Relaxed structures from a DFT study of one H atom on free-standing graphene with a divacancy whose 4 rim atoms are replaced by N and O in turn

They can include metastable forms, forms that only their symmetry keeps from distorting, and reference structures, such as a clean host or a free molecule. Many lattices were held, and may come from another functional. Learned potentials proposed many of the starting structures, and made any amorphous part.

A sheet (66 C, 1 H, 2 N and 2 O atoms, net moment 1 μB), relaxed in r2SCAN+rVV10:
71
Lattice="14.7365 0 0 -7.3683 12.7622 0 0 0 14" pbc="T T F"
C 6.756 0.339 6.012
C 9.238 0.323 6.012
C 11.75 0.255 6.015
N 1.847 0.388 6.01
C 4.285 0.361 6.012
C 1.851 1.736 6.013
C 9.258 1.746 6.014
C 11.767 1.715 6.017
O -0.569 1.826 6.009
C 4.304 1.772 6.013
C 6.774 1.756 6.013
C 10.507 2.434 6.016
C 0.627 2.493 6.013
C 3.072 2.481 6.014
C 5.544 2.47 6.013
C 8.019 2.456 6.013
C 12.957 2.473 6.015
C -1.813 3.887 6.015
C 0.634 3.888 6.014
C 3.082 3.894 6.014
C 5.543 3.886 6.013
C 8.008 3.874 6.013
C 10.473 3.859 6.015
C -0.599 4.608 6.014
C 1.86 4.602 6.015
C 4.314 4.595 6.013
C 6.773 4.588 6.012
C 9.237 4.575 6.013
C 11.686 4.586 6.015
C -3.061 6.01 6.013
C -0.611 6.019 6.014
C 1.847 6.016 6.014
C 4.307 6.009 6.012
C 6.764 6 6.011
C 9.226 5.999 6.011
C -1.845 6.73 6.013
C 0.618 6.729 6.013
C 3.074 6.72 6.012
C 5.534 6.712 6.01
C 7.992 6.71 6.009
C 10.442 6.719 6.011
C -4.305 8.143 6.009
C 0.608 8.141 6.011
C 3.067 8.133 6.01
C 5.521 8.127 6.009
C 7.981 8.12 6.007
C -1.855 8.154 6.011
C 1.838 8.843 6.01
C 4.299 8.835 6.008
C 6.747 8.84 6.007
C 9.194 8.842 6.007
C -3.092 8.87 6.01
C -0.627 8.855 6.011
C 4.309 10.247 6.007
C 6.755 10.235 6.005
C -5.576 10.256 6.004
C -3.126 10.294 6.009
C -0.638 10.273 6.01
C 1.837 10.259 6.01
O 7.95 10.903 5.996
C -4.385 11.014 6.007
C -1.877 10.983 6.01
C 0.608 10.973 6.01
C 3.078 10.956 6.009
C 5.53 10.99 6.008
N 5.534 12.34 6.017
C -1.856 12.406 6.011
C 0.626 12.39 6.011
C 3.097 12.368 6.011
C -4.369 12.474 6.01
H 6.892 12.646 8.004

A sheet (66 C, 1 H, 2 N and 2 O atoms, net moment 1 μB), relaxed in r2SCAN+rVV10:
71
Lattice="14.7365 0 0 -7.3683 12.7622 0 0 0 14" pbc="T T F"
C 9.229 0.34 6.028
C 11.742 0.272 6.024
N 1.838 0.405 6.024
C 4.276 0.378 6.028
C 6.747 0.356 6.029
C 11.758 1.732 6.024
O -0.577 1.843 6.013
C 1.843 1.755 6.025
C 4.295 1.79 6.029
C 6.765 1.773 6.03
C 9.25 1.763 6.028
C 0.619 2.511 6.022
C 3.064 2.498 6.028
C 5.536 2.487 6.031
C 8.011 2.473 6.029
C 10.499 2.451 6.027
C 12.949 2.49 6.022
C -1.821 3.904 6.026
C 0.626 3.906 6.027
C 3.074 3.911 6.031
C 5.535 3.903 6.032
C 8 3.891 6.03
C 10.465 3.876 6.028
C -0.607 4.626 6.027
C 1.852 4.619 6.031
C 4.306 4.613 6.032
C 6.765 4.605 6.031
C 9.228 4.592 6.029
C 11.678 4.603 6.028
C -3.069 6.027 6.029
C -0.619 6.036 6.03
C 1.839 6.034 6.033
C 4.298 6.026 6.033
C 6.755 6.017 6.031
C 9.218 6.016 6.029
C -1.854 6.747 6.03
C 0.609 6.746 6.032
C 3.066 6.737 6.033
C 5.526 6.729 6.032
C 7.984 6.727 6.029
C 10.434 6.736 6.029
C 5.513 8.144 6.031
C 7.972 8.137 6.026
C -4.313 8.16 6.028
C -1.864 8.171 6.03
C 0.6 8.158 6.032
C 3.058 8.151 6.033
C -3.1 8.887 6.029
C -0.635 8.872 6.031
C 1.83 8.86 6.032
C 4.291 8.852 6.031
C 6.739 8.857 6.026
C 9.186 8.859 6.025
C -5.584 10.273 6.022
C -3.134 10.311 6.028
C -0.646 10.29 6.03
C 1.829 10.276 6.031
C 4.301 10.264 6.028
C 6.746 10.253 6.02
O 7.942 10.92 6.011
C -4.394 11.031 6.025
C -1.885 11 6.029
C 0.599 10.99 6.03
C 3.069 10.974 6.029
C 5.522 11.008 6.023
C -1.865 12.423 6.029
C 0.617 12.407 6.029
C 3.089 12.385 6.027
N 5.526 12.358 6.021
C -4.378 12.491 6.026
H -7.344 12.753 7.989

A sheet (66 C, 1 H, 2 N and 2 O atoms), relaxed in r2SCAN+rVV10:
71
Lattice="14.7365 0 0 -7.3683 12.7622 0 0 0 14" pbc="T T F"
C 9.232 0.343 0.02
C 11.747 0.275 0.022
N 1.861 0.43 0.017
C 4.269 0.364 0.018
C 6.746 0.353 0.019
C 11.756 1.733 0.021
O -0.576 1.844 0.018
C 1.821 1.806 0.018
C 4.286 1.787 0.018
C 6.76 1.767 0.019
C 9.246 1.76 0.02
C 0.614 2.53 0.018
C 3.058 2.506 0.018
C 5.522 2.481 0.018
C 8.004 2.469 0.019
C 10.496 2.451 0.02
C 12.944 2.497 0.019
C -1.823 3.903 0.018
C 0.623 3.928 0.017
C 3.068 3.916 0.017
C 5.527 3.899 0.018
C 7.994 3.887 0.018
C 10.463 3.874 0.019
C -0.607 4.636 0.018
C 1.849 4.63 0.017
C 4.304 4.613 0.017
C 6.759 4.6 0.018
C 9.224 4.591 0.018
C 11.676 4.601 0.019
C -3.069 6.025 0.018
C -0.617 6.04 0.017
C 1.839 6.043 0.017
C 4.297 6.027 0.017
C 6.751 6.013 0.018
C 9.215 6.011 0.018
C -1.853 6.749 0.017
C 3.068 6.742 0.017
C 5.526 6.728 0.017
C 7.98 6.724 0.018
C 10.434 6.733 0.018
C 0.612 6.751 0.017
C 5.513 8.143 0.018
C 7.968 8.13 0.019
C -4.309 8.153 0.018
C -1.86 8.167 0.017
C 0.604 8.162 0.017
C 3.061 8.154 0.017
C -3.096 8.881 0.018
C -0.63 8.874 0.017
C 1.834 8.864 0.017
C 4.294 8.854 0.018
C 6.74 8.854 0.019
C 9.188 8.853 0.019
C 6.736 10.249 0.021
C -5.574 10.251 0.02
C -3.121 10.302 0.019
C -0.638 10.287 0.018
C 1.834 10.278 0.018
C 4.302 10.265 0.02
O 7.951 10.92 0.022
C -4.382 11.019 0.019
C -1.879 10.997 0.018
C 0.604 10.991 0.018
C 3.073 10.976 0.019
C 5.524 11.009 0.022
C -1.867 12.412 0.019
C 0.618 12.406 0.019
C 3.095 12.388 0.02
N 5.538 12.359 0.023
C -4.349 12.451 0.018
H -6.395 12.694 0.019
